DFT results

We ran DFT (r2SCAN) on Sr₃V₂O₈ [R3̄m] and found that its shortest V–O bond length is 1.69 Å and its shortest Sr–O bond length is 2.41 Å. We ran r2SCAN and r2SCAN+rVV10 on Y₇CoI₁₂ [R3̄] and found that its highest longitudinal-optic (LO) polar mode frequency is 269 cm^-1.